When SnPbSe2 [P4/nmm] is calculated with DFT (PBEsol) (remark: without LO-TO splitting), the highest Γ-point phonon frequency is 131 cm-1.
We ran LDA+SOC on B2 ruthenium aluminide [Pm-3m] and found that its density of states within about 0.2 eV of the Fermi energy is 0.794 states/eV per atom and its avg. Fermi velocity vF is 5.451 10⁵ m/s.